First-principles data

Q: What does OFR2 give for niobium substituting for titanium (NbTi) in Hf₃Ti₂C₅ (space group C2/m) (sublattice concentration 1/6)?
A: The DOS near E_F (about ±0.4 eV) is 0.162 states/eV per atom.

Task: estimate the r2SCAN meta-GGA result for manganese substituting for tungsten (MnW) in RbWCl₆ (space group R-3m) (sublattice concentration 1/4) (remark: doubtful: the cells may be in different spin or electronic states, so their differences needn't come from the stated change).
Answer: DOS near E_F (about ±0.4 eV) 0.237 states/eV per atom

Q: What does HSE06 hybrid DFT give for sodium substituting for zirconium (NaZr) in ZrTiSn (space group P4/nmm) (sublattice concentration 1/8)?
A: The DOS near E_F (about ±0.4 eV) is 0.664 states/eV per atom.

Task: estimate the DFT (PBEsol) result for a neutral Pd-on-Y antisite in Y3PtPd2Sn3 (space group P31m) (27-atom cell).
Answer: DOS near E_F (about ±0.4 eV) 0.491 states/eV per atom

Task: estimate the N12 result for a neutral H interstitial in HfRuPdGa (space group I-4m2) (32-atom cell).
Answer: DOS near E_F (about ±0.4 eV) 0.350 states/eV per atom

Q: What does r2SCAN+SOC give for antimony substituting for tellurium (SbTe) (site 1 of 4) in PtSTe (space group Pm) (sublattice concentration 1/8)?
A: The DOS near E_F (about ±0.4 eV) is 0.252 states/eV per atom.

Q: What does SG4 give for zirconium substituting for tantalum (ZrTa) in TaAl₂ (space group Pnma) (sublattice concentration 1/8)?
A: The DOS near E_F (about ±0.4 eV) is 0.390 states/eV per atom.

Q: What does DFT (PBEsol) give for Ta₂NbN₃ (space group P6₃/mmc)?
A: The DOS near E_F (about ±0.4 eV) is 0.272 states/eV per atom.

Task: estimate the DFT (PBEsol) result for a neutral scandium antisite on the iridium site (ScIr) (site 1 of 3) in Sr₂ScIr₄Ge₃ (space group P-4m2) (calculated in a cell of 30 atoms).
Answer: DOS near E_F (about ±0.4 eV) 0.508 states/eV per atom

Task: estimate the DFT (PBEsol) result for nitrogen substituting for oxygen (NO) (site 1 of 4) in Ba₂Ta₅O₉ (space group P4/mmm) (sublattice concentration 1/18).
Answer: DOS near E_F (about ±0.4 eV) 0.185 states/eV per atom

Q: What does r2SCAN+SOC give for palladium substituting for zinc (PdZn) in Y₅Zn₂Bi (space group I4/mcm) (sublattice concentration 1/8)?
A: The DOS near E_F (about ±0.4 eV) is 0.778 states/eV per atom.

Task: estimate the HSE06 hybrid DFT result for the neutral lanthanum vacancy (VLa) (12-fold site) in La₂Zn₂In₃ (space group P2₁/m) (calculated in a cell of 28 atoms).
Answer: DOS near E_F (about ±0.4 eV) 0.460 states/eV per atom

Q: What does DFT-LDA give for Ta₃TeS (space group Cmcm)?
A: The DOS near E_F (about ±0.4 eV) is 0.611 states/eV per atom.

Q: What does DFT (PBEsol) give for a neutral hafnium antisite on the zirconium site (HfZr) (site 1 of 2) in HfZr₂MoC₄ (space group R3m) (calculated in a cell of 32 atoms)?
A: The DOS near E_F (about ±0.4 eV) is 0.259 states/eV per atom.

Task: estimate the DFT (PBEsol) result for a neutral aluminum antisite on the molybdenum site (AlMo) (14-fold site) in TiNb₂Mo₄Al (space group R-3m) (calculated in a cell of 32 atoms).
Answer: DOS near E_F (about ±0.4 eV) 0.964 states/eV per atom

Task: estimate the r2SCAN meta-GGA result for the neutral zirconium vacancy (VZr) (next to 3 C and 3 N) in Zr₃NbC₂N₂ (space group P-6m2) (calculated in a cell of 32 atoms).
Answer: DOS near E_F (about ±0.4 eV) 0.282 states/eV per atom